We ran HSE06-D3(BJ) on r2SCAN+rVV10 geometries on a bilayer of GaSe-type Ga2SSe (Se-Ga-Ga-S from the bottom) on PtSe2 midway between AbC AccA and AbC BaaB stacking (sites lettered from the bottom, anions in capitals, strained to a common lattice) (remark: not checked against measurements; sensitive to the layer spacing, which this method didn't relax) and found that its energy relative to AbC AccA stacking is 26.39 meV per unit cell.